According to transition-state theory on rev-vdW-DF2//r2SCAN+rVV10, (benzene)(1,3-cyclohexadiene)ruthenium adsorbed on a full inhibitor layer of (dimethylamino)trimethylsilane (bound by SiMe3(NMe2) → SiC5H14N* + ½ H2; 1.9 per nm²) on bare (0001) face of ruthenium (surface cell area 1.57 nm², p = 10 Pa) (remark: not checked against measurements; with estimated vibrations) has a base-10 logarithm of the equilibrium fractional coverage of the intact adsorbate at 250 °C, without reactions of -9.6.
According to transition-state theory on HSE06-D3(BJ)//r2SCAN+rVV10, AsH3 adsorbed on Si(100)-(2×1) with two Cl per dimer, one on each dimer atom (surface cell area 1.18 nm², p = 10 Pa) (remark: not checked against measurements) has a base-10 logarithm of the equilibrium fractional coverage of the intact adsorbate at 250 °C, without reactions of -8.5.
According to transition-state theory on r2SCAN+rVV10, HfCl4 adsorbed on a full inhibitor layer of isopropanol (bound by iPrOH → C3H7O* + ½ H2; 4.0 per nm²), less one molecule per cell, on bare W(110) (1.48 nm² cell, gas at 10 Pa) (remark: not checked against measurements; with estimated vibrations) has a base-10 logarithm of the equilibrium fractional coverage of the intact adsorbate at 250 °C, without reactions of -9.9.
At the transition-state theory on HSE06-D3(BJ)//r2SCAN+rVV10 level, isopropoxodimethylaluminium adsorbed on native copper oxide modeled as Cu2O(100) with 5.6 bridging OH nm⁻² (surface cell area 1.43 nm², p = 10 Pa) (remark: not checked against measurements; includes a rearrangement of the surface) shows a base-10 logarithm of the equilibrium fractional coverage of the intact adsorbate at 250 °C, without reactions of 0.0.
According to transition-state theory on rev-vdW-DF2//r2SCAN+rVV10, RuO4 adsorbed on a full inhibitor layer of butylphosphonic acid (bound by BuPO3H2 → PC4H10O3* + ½ H2; 5.6 per nm²), less one molecule per cell, on bare TiN(100) surface (surface cell area 1.78 nm², p = 10 Pa) (remark: not checked against measurements; its electronic state is in doubt; the adsorbed precursor is ionized, so this holds only at about one per cell; with estimated vibrations) has a base-10 logarithm of the equilibrium fractional coverage of the intact adsorbate at 250 °C, without reactions of -2.1.
At the transition-state theory on r2SCAN+rVV10 level, MoO2Cl2 adsorbed on a full inhibitor layer of butanethiol (bound by BuSH → C4H9S* + ½ H2; 6.1 per nm²), less one molecule per cell, on bare (0001) face of cobalt (surface cell area 1.47 nm², p = 10 Pa) (remark: not checked against measurements; with estimated vibrations) shows a base-10 logarithm of the equilibrium fractional coverage of the intact adsorbate at 400 °C, without reactions of 0.0.
According to transition-state theory on ωB97M-V//r2SCAN+rVV10, methoxo(methyl)bis(methylcyclopentadienyl)hafnium adsorbed on a full inhibitor layer of butylphosphonic acid (bound by BuPO3H2 + OH* → PC4H10O3* + H2O; 3.4 per nm²), less one molecule per cell, on amorphous SiO2 with 4.1×10¹⁴ OH/cm² (surface cell area 1.45 nm², p = 10 Pa) (remark: not checked against measurements; a better pose may have been missed; one patch of a glass that a learned potential made; the slab has a lower form; with estimated vibrations) has a base-10 logarithm of the equilibrium fractional coverage of the intact adsorbate at 250 °C, without reactions of -6.1.
At the transition-state theory on rev-vdW-DF2//r2SCAN+rVV10 level, MoO2Br2 adsorbed on bare (110) face of molybdenum (surface cell area 1.12 nm², p = 10 Pa) (remark: this method missed its lab check on desorption; the adsorbed molecule has a nearly broken bond) shows a base-10 logarithm of the equilibrium fractional coverage of the intact adsorbate at 250 °C, without reactions of 0.0.
According to transition-state theory on HSE06-D3(BJ)//r2SCAN+rVV10, TiCl4 adsorbed on a full inhibitor layer of butanethiol (bound by BuSH + OH* → C4H9S* + H2O; 2.7 per nm²), less one molecule per cell, on amorphous TiO2 with 4.1×10¹⁴ OH/cm² (surface cell area 1.46 nm², p = 10 Pa) (remark: not checked against measurements; one patch of a glass that a learned potential made; with estimated vibrations) has a base-10 logarithm of the equilibrium fractional coverage of the intact adsorbate at 250 °C, without reactions of 0.0.
At the transition-state theory on ωB97M-V//r2SCAN+rVV10 level, Mo(CO)6 adsorbed on amorphous InGaZnO4 with 6.9×10¹⁴ OH/cm² (surface cell area 1.16 nm², p = 10 Pa) (remark: not checked against measurements; one patch of a glass that a learned potential made; the slab has a lower form) shows a base-10 logarithm of the equilibrium fractional coverage of the intact adsorbate at 250 °C, without reactions of -6.5.
According to transition-state theory on rev-vdW-DF2//r2SCAN+rVV10, HfCl4 adsorbed on a full inhibitor layer of HCOOH (bound by HCOOH → CHO2* + ½ H2; 6.7 per nm²) on bare Cu(111) (1.48 nm² cell, gas at 10 Pa) (remark: not checked against measurements; the inhibitors move aside, over an unknown barrier; with estimated vibrations) has a base-10 logarithm of the equilibrium fractional coverage of the intact adsorbate at 250 °C, without reactions of -0.1.
According to transition-state theory on optB88-vdW//r2SCAN+rVV10, MoO2Cl2 adsorbed on a full inhibitor layer of butyl(dimethylamino)dimethylsilane (bound by SiMe2(nBu)(NMe2) + H* → SiC6H15* + C2H7N; 2.7 per nm²), less one molecule per cell, on amorphous Al2O3 with 7.2×10¹⁴ OH/cm² (surface cell area 1.11 nm², p = 10 Pa) (remark: not checked against measurements; one patch of a glass that a learned potential made; the reference layer relaxed to a lower form; the slab has a lower form; with estimated vibrations) has a base-10 logarithm of the equilibrium fractional coverage of the intact adsorbate at 400 °C, without reactions of -6.9.
According to transition-state theory on rev-vdW-DF2//r2SCAN+rVV10, (cyclopentadienyl)tris(dimethylamido)hafnium adsorbed on a full inhibitor layer of butanal (bound by butanal → C4H8O*; 0.9 per nm²) on amorphous Si3N4 with 4.3 NH2 and 4.3 NH per nm² (1.16 nm² cell, gas at 10 Pa) (remark: not checked against measurements; one patch of a glass that a learned potential made; the slab has a lower form; with estimated vibrations) has a base-10 logarithm of the equilibrium fractional coverage of the intact adsorbate at 250 °C, without reactions of -6.6.
According to transition-state theory on ωB97M-V//r2SCAN+rVV10, tetrakis(dimethylamido)hafnium adsorbed on a full inhibitor layer of methoxytrimethylsilane (bound by SiMe3(OMe) + H* → SiC3H9* + CH4O; 2.5 per nm²), less one molecule per cell, on amorphous HfO2 with 6.7 OH per nm² (1.19 nm² cell, gas at 10 Pa) (remark: not checked against measurements; one patch of a glass that a learned potential made; with estimated vibrations) has a base-10 logarithm of the equilibrium fractional coverage of the intact adsorbate at 250 °C, without reactions of -5.2.
At the transition-state theory on rev-vdW-DF2//r2SCAN+rVV10 level, MoO2Cl2 adsorbed on a full inhibitor layer of ethanol (bound by EtOH + OH* → C2H5O* + H2O; 4.5 per nm²), less one molecule per cell, on hydroxylated monoclinic ZrO2(-111) with 4.5 bridging OH nm⁻² (surface cell area 1.33 nm², p = 10 Pa) (remark: not checked against measurements; with estimated vibrations) shows a base-10 logarithm of the equilibrium fractional coverage of the intact adsorbate at 400 °C, without reactions of -2.4.
At the transition-state theory on ωB97M-V//r2SCAN+rVV10 level, bis(ethylcyclopentadienyl)ruthenium adsorbed on a full inhibitor layer of acetic acid (bound by AcOH + OH* → C2H3O2* + H2O; 3.9 per nm²), less one molecule per cell, on amorphous Ta2O5 with 4.7×10¹⁴ OH/cm² (surface cell area 1.27 nm², p = 10 Pa) (remark: not checked against measurements; one patch of a glass that a learned potential made; the slab has a lower form; with estimated vibrations) shows a base-10 logarithm of the equilibrium fractional coverage of the intact adsorbate at 250 °C, without reactions of -0.3.